First-principles data

formula  system  method  ²⁷Al quadrupolar coupling constant [MHz]  integrated spin magnetization in the atom's Voronoi volume [electrons]
aluminium nitride  Ge–Ti defect pair (Ge<sub>Al</sub>–Ti<sub>Al</sub>), charge -1, spin 1/2, about Cs symmetry, nucleus: Al with 4 N at 1.86 to 1.90 Å, 3.32 Å from the atom with the most spin, mean of 2 alike  DD-PBE0 on HSE06 geometries  -2.65  0.005
corundum (aluminium oxide)  La–Cu defect pair (La<sub>Al</sub>–Cu<sub>i</sub>), charge +3, spin 1, about C1 symmetry, nucleus: Al with 6 O at 1.80 to 1.98 Å and 1 Cu at 2.27 Å, 2.27 Å from the atom with the most spin  r²SCAN on HSE06 geometries  -1.08  -0.005